{"formula": "ordered BeTe0.5Se0.5", "sg": "I-42d", "xc": "HSE06", "computed least direct gap [eV]": 2.93, "computed band gap with spin-orbit coupling [eV]": 2.72}
{"formula": "AgHg2AlSe4", "sg": "I-42m", "xc": "HSE06+D3", "computed least direct gap [eV]": 1.06, "computed band gap with spin-orbit coupling [eV]": 0.98, "density [g/cm³]": 6.84, "energy above competing phases [meV/atom]": 6}
{"formula": "GaSiSe", "sg": "R-3m", "xc": "r2SCAN+rVV10", "computed least direct gap [eV]": 1.15}
{"formula": "W2Se7", "sg": "P3", "xc": "HSE06+D3", "computed least direct gap [eV]": 1.77, "computed band gap with spin-orbit coupling [eV]": 1.59, "density [g/cm³]": 7.86, "energy above competing phases [meV/atom]": 82}